Simulation summary

| compound | symmetry | method | result |
|---|---|---|---|
| RhPt9Al2 | P4/mmm | r2SCAN meta-GGA | magnitude of the Rh spin magnetic moment with spin-orbit coupling 0.80 Bohr magnetons; total spin moment (SOC included) 1.79 μB per formula unit |
| CrRa$_{2}$F$_{6}$ | Cmce, No. 64 | r²SCAN+U | magnitude of the Cr spin magnetic moment with spin-orbit coupling 3.06 Bohr magnetons; total spin moment (SOC included) 4.00 μB per formula unit |
| RbPtUTe3 | Cmcm | r²SCAN+rVV10 | magnitude of the U spin magnetic moment with spin-orbit coupling 1.89 Bohr magnetons |
| Au$_{2}$MnCuO$_{6}$ | C2/c, No. 15 | r²SCAN+U | magnitude of the Cu spin magnetic moment with spin-orbit coupling 0.61 Bohr magnetons; magnitude of the Mn spin magnetic moment with spin-orbit coupling 2.77 Bohr magnetons |
| PuNaRbO$_{3}$ | P2$_{1}$/m, No. 11 | r2SCAN meta-GGA | magnitude of the Pu spin magnetic moment with spin-orbit coupling 3.21 Bohr magnetons |
| CrRh3Ir12 | P4/mmm | r2SCAN meta-GGA | magnitude of the Cr spin magnetic moment with spin-orbit coupling 2.25 Bohr magnetons |
| In$_{4}$MnPbS$_{8}$ | R3m, No. 160 | r2SCAN meta-GGA | magnitude of the Mn spin magnetic moment with spin-orbit coupling 4.23 Bohr magnetons |
| U$_{2}$YK$_{3}$Te$_{6}$ | C2/m, No. 12 | r²SCAN+rVV10 | magnitude of the U spin magnetic moment with spin-orbit coupling 2.65 Bohr magnetons; total spin moment (SOC included) 5.78 μB per formula unit |
| Ni5Pd4Pt | P4/mmm | r2SCAN meta-GGA | magnitude of the Ni spin magnetic moment with spin-orbit coupling 0.95 Bohr magnetons; magnitude of the Pd spin magnetic moment with spin-orbit coupling 0.34 Bohr magnetons; magnitude of the Pt spin magnetic moment with spin-orbit coupling 0.37 Bohr magnetons; total spin moment (SOC included) 6.01 μB per formula unit |
| CrTaO4 | Pbcn | r²SCAN+U | magnitude of the Cr spin magnetic moment with spin-orbit coupling 2.46 Bohr magnetons |
| Rh2IrO6 | P42/mnm | r2SCAN meta-GGA | magnitude of the Ir spin magnetic moment with spin-orbit coupling 0.00 Bohr magnetons; total spin moment (SOC included) 0.00 μB per formula unit |
| PtFeY$_{2}$C | P4/mmm, No. 123 | r2SCAN meta-GGA | magnitude of the Fe spin magnetic moment with spin-orbit coupling 1.99 Bohr magnetons |
| GdY2Mg3HgAl2 | Amm2 | r2SCAN meta-GGA | magnitude of the Gd spin magnetic moment with spin-orbit coupling 7.19 Bohr magnetons |
| EuTaO4 | C2/c | r2SCAN meta-GGA | magnitude of the Eu spin magnetic moment with spin-orbit coupling 5.92 Bohr magnetons; total spin moment (SOC included) 5.97 μB per formula unit |
| Pu3I7Cl | P3m1 | r²SCAN+rVV10 | magnitude of the Pu spin magnetic moment with spin-orbit coupling 4.87 Bohr magnetons; total spin moment (SOC included) 15.58 μB per formula unit |
| IrRhCoNb | Pmmm, No. 47 | r2SCAN meta-GGA | magnitude of the Co spin magnetic moment with spin-orbit coupling 1.62 Bohr magnetons |
| NpYLi$_{2}$F$_{8}$ | I-4, No. 82 | r²SCAN+U | magnitude of the Np spin magnetic moment with spin-orbit coupling 3.37 Bohr magnetons; total spin moment (SOC included) 3.88 μB per formula unit |
| Bi$_{3}$Pb$_{3}$Ce$_{2}$ | Pmmm, No. 47 | r²SCAN+rVV10 | magnitude of the Ce spin magnetic moment with spin-orbit coupling 1.08 Bohr magnetons |
| NpBa$_{3}$N$_{4}$ | Pmn2$_{1}$, No. 31 | r2SCAN meta-GGA | magnitude of the Np spin magnetic moment with spin-orbit coupling 0.92 Bohr magnetons |
| KTl2PuF6 | P-1 | r²SCAN+U | magnitude of the Pu spin magnetic moment with spin-orbit coupling 4.21 Bohr magnetons; total spin moment (SOC included) 4.86 μB per formula unit |
| FeCrW | Imma, No. 74 | r2SCAN meta-GGA | magnitude of the Cr spin magnetic moment with spin-orbit coupling 0.82 Bohr magnetons; magnitude of the Fe spin magnetic moment with spin-orbit coupling 2.07 Bohr magnetons |
| Hf4TiZn5 | P4/mmm | r2SCAN meta-GGA | magnitude of the Ti spin magnetic moment with spin-orbit coupling 0.37 Bohr magnetons |
| IrFeV$_{6}$ | Pm-3, No. 200 | r2SCAN meta-GGA | magnitude of the Fe spin magnetic moment with spin-orbit coupling 1.97 Bohr magnetons |
| Sr2ZnPtO6 | R-3 | r2SCAN meta-GGA | magnitude of the Pt spin magnetic moment with spin-orbit coupling 0.45 Bohr magnetons; magnitude of the O spin magnetic moment with spin-orbit coupling 0.14 Bohr magnetons; total spin moment (SOC included) 1.53 μB per formula unit |
| FePt2 | C2/m | r2SCAN meta-GGA | magnitude of the Fe spin magnetic moment with spin-orbit coupling 3.39 Bohr magnetons; magnitude of the Pt spin magnetic moment with spin-orbit coupling 0.36 Bohr magnetons; total spin moment (SOC included) 4.00 μB per formula unit |
| AuGeP$_{2}$O$_{8}$ | C2/m, No. 12 | r2SCAN meta-GGA | magnitude of the Au spin magnetic moment with spin-orbit coupling 0.40 Bohr magnetons |
| UCrInO$_{6}$ | P-31c, No. 163 | r²SCAN+U | magnitude of the Cr spin magnetic moment with spin-orbit coupling 2.41 Bohr magnetons; total spin moment (SOC included) 2.99 μB per formula unit |
| Zr2MnIr3Si4 | P-4m2 | r2SCAN meta-GGA | magnitude of the Mn spin magnetic moment with spin-orbit coupling 3.12 Bohr magnetons |
| NpCu$_{2}$Ba$_{2}$Se$_{5}$ | C2/m, No. 12 | r²SCAN+rVV10 | magnitude of the Np spin magnetic moment with spin-orbit coupling 2.96 Bohr magnetons |
| MoFr$_{2}$OCl$_{5}$ | I4mm, No. 107 | r²SCAN+U+rVV10 | magnitude of the Mo spin magnetic moment with spin-orbit coupling 0.42 Bohr magnetons |
| Os$_{2}$CuF$_{12}$ | P-1, No. 2 | r²SCAN+rVV10 | magnitude of the Cu spin magnetic moment with spin-orbit coupling 0.74 Bohr magnetons; magnitude of the Os spin magnetic moment with spin-orbit coupling 1.25 Bohr magnetons |
| NpPtCsS$_{3}$ | Cmcm, No. 63 | r²SCAN+rVV10 | magnitude of the Pt spin magnetic moment with spin-orbit coupling 0.22 Bohr magnetons; magnitude of the Np spin magnetic moment with spin-orbit coupling 2.76 Bohr magnetons; total spin moment (SOC included) 2.42 μB per formula unit |